Crystal	Symmetry	Case	Method	Remark	Result
amorphous 1:1:4 indium-gallium-zinc oxide	-	O atom (of those within 4 Å) whose 1s level changes most at an O vacancy (charge 0)	LAK with a full core hole on r²SCAN geometries	such values missed their lab check; a learned potential made the glass; some sites may ionize in a larger cell; some sites include a lasting rearrangement of the glass	maximum signed shift among 25 sites of the O K-edge NEXAFS onset from that of the same atom in the defect-free cell 0.84 eV; 1σ dispersion of the change in onset position of the oxygen K absorption edge over 25 sites 0.32 eV; O K-edge XANES onset energy shift with respect to the same atom in the defect-free host, averaged over the 5 sites where the absorber is bonded to 1 Ga and 3 Zn -0.18 eV; O K-edge XANES onset energy shift with respect to the same atom in the defect-free host, averaged over the 3 sites where the absorber is bonded to 2 In and 2 Zn -0.11 eV; O K-edge XANES onset-energy shift relative to the defect-free host at the same atom, averaged over the 3 sites coordinated by 1 In, 1 Ga and 2 Zn -0.22 eV; mean change in the O K-edge absorption threshold of each atom on introducing the defect, over the 5 O atoms bonded to 4 Zn -0.31 eV
diamond-cubic Ge	Fd-3m, No. 227	F–Si complex (F<sub>i</sub>–Si<sub>Ge</sub>), in its lowest form at each charge	HSE06	-	(+1/-1) charge transition level above the VBM at -1.5% hydrostatic volume change 0.147 eV; (+1/-1) charge transition level above the VBM at +1.5% hydrostatic volume change 0.222 eV; (+1/-1) transition level above the valence band maximum under -2% biaxial (001) in-plane strain, for the lowest-energy orientation 0.023 eV; (+1/-1) transition level above the valence band maximum under +2% biaxial (001) in-plane strain, for the lowest-energy orientation 0.074 eV; defect level E(+1/-1) − E<sub>v</sub> in the most stable orientation, uniaxially stressed along [110] to -1% strain 0.117 eV; defect level E(+1/-1) − E<sub>v</sub> in the most stable orientation, uniaxially stressed along [110] to +1% strain 0.173 eV